DFT results

Calculations on Cl₆Cs₂Pu in P3̄m1 with DFT (r2SCAN) yield a magnetic moment of 0.44 μ_B/atom.
With hybrid DFT (HSE06), we obtain for Fe₈Pd in I4/mmm a magnetic moment of 2.63 μ_B/atom.
With DFT-PBEsol, we obtain for CaSb₂V in R3m (remark: doubtful: it relaxed to a cell whose proportions differ from the given one's by over 8%) a magnetic moment of 0.36 μ_B/atom.
With DD-r²SCANH, we obtain for Ni₂O₈V₂Zn in Cmce a magnetic moment of 0.31 μ_B/atom.
With MS-B86bl, we obtain for Ni₅Pt in P6̄m2 (-0.75% biaxial strain in the (0001) plane) a magnetic moment of 0.65 μ_B/atom.
Calculations on GdScO2 in R-3m (at 12 GPa) with optB86b-vdW+U yield a magnetic moment of 1.75 μ_B/atom.
Calculations on B₂CoMn₃ in Fmm2 with r²SCAN+rVV10 yield a magnetic moment of 1.29 μ_B/atom.
Calculations on InSnCrF6 in P3 with DFT (LDA) yield a magnetic moment of 0.33 μ_B/atom.
Calculations on F₆LiMoRb₂ in Fm3̄m with MS0 yield a magnetic moment of 0.30 μ_B/atom.
Calculations on CrTaF6 in Fm-3m with DFT-PBEsol (remark: doubtful: two programs disagree under PBEsol) yield a magnetic moment of 0.51 μ_B/atom.
With mBJ, we obtain for CrF₆Zn in R3̄ (+2.4% uniaxial strain along [0001], other dimensions held) a magnetic moment of 0.25 μ_B/atom.
Calculations on CoNi5 in Cmmm (on the lattice of CoCu5) with DFT (LDA) yield a magnetic moment of 0.80 μ_B/atom.
Calculations on CoNi₂Pd in R3m (+2.4% biaxial strain in the (0001) plane) with hybrid DFT (HSE06) yield a magnetic moment of 1.02 μ_B/atom.
Calculations on Sc2CoIn in P4/mmm (-1.5% biaxial strain in the (100) plane) with WC yield a magnetic moment of 0.17 μ_B/atom.
With r²SCAN0, we obtain for K2MnCl5Br in I4mm a magnetic moment of 0.33 μ_B/atom.
Calculations on beta-As₂Co₂O₇ in C2/m with mBJ yield a magnetic moment of 0.55 μ_B/atom.
Calculations on MoGa3 in Pm-3m with AM05 yield a magnetic moment of 0.22 μ_B/atom.
With DFT-PBEsol, we obtain for NiPdPt₂ in P4/mmm a magnetic moment of 0.42 μ_B/atom.
With MS2, we obtain for Ti3AlCo4 in Im-3m a magnetic moment of 0.37 μ_B/atom.
Calculations on FeNi₅ in Cmmm with DFT (r2SCAN) yield a magnetic moment of 1.10 μ_B/atom.
With r²SCAN+rVV10, we obtain for AgInMnTe₃ in P1 (-3% biaxial strain in the (100) plane) a magnetic moment of 0.00 μ_B/atom.
Calculations on FeInRh₂ in Fm3̄m with MS-PBEl yield a magnetic moment of 1.09 μ_B/atom.
With optB86b-vdW+SOC, we obtain for AgMnO₂ in C2/m (+1% biaxial strain in the (100) plane) (remark: not the ground state) a magnetic moment of 1.00 μ_B/atom.
With vdW-DF2, we obtain for Br₄O₄Sc₃V in Fmm2 a magnetic moment of 0.17 μ_B/atom.